Computed values

Compound  Symmetry  Method  Calculated band gap Eg [eV]
ZnFe2S4  I-4  DFT-r2SCAN  0.81